Within HSE06 + one-dimensional multiphonon theory, manganese at the titanium position (MnTi) in rutile titanium(IV) oxide (P42/mnm, tetragonal) (spin state with total moment 3 μB for defect charge 0 and 4 μB for defect charge -1) (remark: depends on the cell's size; such values missed their lab check badly, and real capture can be far faster) is found to have a direct nonradiative multiphonon electron capture cross section at T = 300 K, initial charge state 0 of 2.8e-17 cm², a direct nonradiative multiphonon electron capture cross section at T = 150 K, initial charge state 0 of 2e-17 cm², a direct nonradiative multiphonon electron capture cross section at T = 450 K, initial charge state 0 of 4e-17 cm², a direct multiphonon rate coefficient for electron capture at T = 300 K into the defect with initial charge q = 0 of 3.4e-10 cm³/s and a thermal activation energy of σn near 300 K, electron capture at q = 0 of 0.02 eV.
Within HSE06 + one-dimensional multiphonon theory, vanadium at the silicon position paired with a carbon monovacancy in 4H-carborundum (C(h) and Si(h) sites, M = 1 μB (q = 0) and 0 μB (q = -1)) (remark: the spin is unsure; a lower electronic state was found; the carrier changes its orbital on the way; from an extrapolated curve; other routes probably dominate; such values missed their lab check badly, and real capture can be far faster) is found to have a direct non-radiative multiphonon capture cross-section for holes at 300 K, defect initially in charge state -1 of 1.6e-18 cm², a direct non-radiative multiphonon capture cross-section for holes at 150 K, defect initially in charge state -1 of 1.2e-18 cm², a direct non-radiative multiphonon capture cross-section for holes at 450 K, defect initially in charge state -1 of 3.6e-18 cm², a nonradiative hole capture coefficient at 300 K, direct multiphonon emission, for a centre initially in charge state -1 of 1.5e-11 cm³/s and an apparent activation energy Eσ for hole capture at charge -1, from the cross-section near 300 K of 0.04 eV.
Within r2SCAN + one-dimensional multiphonon theory with HSE06 coupling, O on N's site next to a vacancy of Ga in wurtzite GaN (P63mc) (net spin 2 μB at charge 0 and 1 μB at charge -1) (remark: the spin is unsure; other routes probably dominate; such values missed their lab check badly, and real capture can be far faster) is found to have a direct non-radiative multiphonon capture cross-section for holes at 300 K, defect initially in charge state -1 of 2.5e-16 cm².
Titanium at the gallium position paired with an oxygen monovacancy (TiGa–VO) in beta-gallium sesquioxide (C2/m, monoclinic) (with the Ga site 6-coordinated by O (⟨d⟩ = 2.00 Å) and the O site 4-coordinated by Ga (⟨d⟩ = 2.01 Å), net spin moment 0 μ_B at q = +3, 1 μ_B at q = +2) was studied in r2SCAN + one-dimensional multiphonon theory with HSE06 coupling (remark: one charge is never the lowest (negative U); the pair isn't bound at some charges; from an extrapolated curve; other routes probably dominate; such values missed their lab check badly, and real capture can be far faster), where its direct nonradiative multiphonon electron capture cross section at T = 300 K, initial charge state +3 equals 5.6e-17 cm².
Within HSE06 + one-dimensional multiphonon theory, germanium at the lanthanum position (GeLa) in hexagonal lanthanum sesquioxide (P-3m1, trigonal) (total spin moment of 1 μB in the 0 charge state and 0 μB in the -1 charge state, with a metastable structure in the -1 charge state) (remark: one charge is never the lowest (negative U); one vibration describes it poorly; the host also self-traps holes; other routes probably dominate; such values missed their lab check badly, and real capture can be far faster) is found to have a direct non-radiative multiphonon capture cross-section for holes at 300 K, defect initially in charge state -1 of 1.9e-17 cm², a direct non-radiative multiphonon capture cross-section for holes at 150 K, defect initially in charge state -1 of 3.8e-18 cm², a direct non-radiative multiphonon capture cross-section for holes at 450 K, defect initially in charge state -1 of 8.7e-17 cm², a nonradiative hole capture coefficient at 300 K, direct multiphonon emission, for a centre initially in charge state -1 of 1.5e-10 cm³/s and an apparent activation energy Eσ for hole capture at charge -1, from the cross-section near 300 K of 0.09 eV.
Within HSE06 + one-dimensional multiphonon theory, tungsten at the hafnium position paired with a hafnium monovacancy (WHf–VHf) in monoclinic hafnium(IV) oxide (spin state with total moment 1 μB for defect charge -1 and 0 μB for defect charge -2) (remark: one charge is never the lowest (negative U); the host also self-traps holes; from an extrapolated curve; near or past the s-wave limit, so it only shows fast capture; such values missed their lab check badly, and real capture can be far faster) is found to have a direct non-radiative multiphonon capture cross-section for holes at 300 K, defect initially in charge state -2 of 6.7e-13 cm², a direct non-radiative multiphonon capture cross-section for holes at 150 K, defect initially in charge state -2 of 1.5e-12 cm², a direct non-radiative multiphonon capture cross-section for holes at 450 K, defect initially in charge state -2 of 3.9e-13 cm², a nonradiative hole capture coefficient at 300 K, direct multiphonon emission, for a centre initially in charge state -2 of 4.5e-06 cm³/s and an apparent activation energy Eσ for hole capture at charge -2, from the cross-section near 300 K of -0.03 eV.
Within r2SCAN + one-dimensional multiphonon theory with HSE06 coupling, germanium at the aluminum position paired with an oxygen monovacancy (GeAl–VO) in sapphire (aluminum(III) oxide) (spin state with total moment 1 μB for defect charge 0 and 0 μB for defect charge -1) (remark: depends on where the coupling is taken; such values missed their lab check badly, and real capture can be far faster) is found to have a direct nonradiative multiphonon electron capture cross section at T = 300 K, initial charge state 0 of 1.5e-15 cm².
Within HSE06 + one-dimensional multiphonon theory, aluminum at the silicon position paired with zirconium at the silicon position (AlSi–ZrSi) in alpha-quartz silicon(IV) oxide (P3221, trigonal) (spin state with total moment 1 μB for defect charge 0 and 0 μB for defect charge -1) (remark: the pair isn't bound at some charges; from an extrapolated curve; near or past the s-wave limit, so it only shows fast capture; depends on where the coupling is taken; such values missed their lab check badly, and real capture can be far faster) is found to have a direct non-radiative multiphonon capture cross-section for holes at 300 K, defect initially in charge state -1 of 2.6e-13 cm², a direct non-radiative multiphonon capture cross-section for holes at 150 K, defect initially in charge state -1 of 4.3e-13 cm², a direct non-radiative multiphonon capture cross-section for holes at 450 K, defect initially in charge state -1 of 2.2e-13 cm², a nonradiative hole capture coefficient at 300 K, direct multiphonon emission, for a centre initially in charge state -1 of 1.5e-06 cm³/s and an apparent activation energy Eσ for hole capture at charge -1, from the cross-section near 300 K of -0.01 eV.